| Compound | Symmetry | Case | Theory | Remark | Result |
|---|---|---|---|---|---|
| Ta2NbO6 | P42/mnm, #136 | iron dopant on a niobium site, 1 in 4 | MS-B86bl | - | spin polarization ratio near the Fermi energy -25.05 %; net spin magnetisation per cell 2.392 Bohr magnetons; maximum local spin moment 3.415 Bohr magnetons |
| TiNb5W2Co4 | I4/mmm, #139 | - | optB88-vdW | doubtful: the result may owe much to the strain of another method's geometry | spin polarization ratio near the Fermi energy 9.92 %; maximum local spin moment 0.999 Bohr magnetons |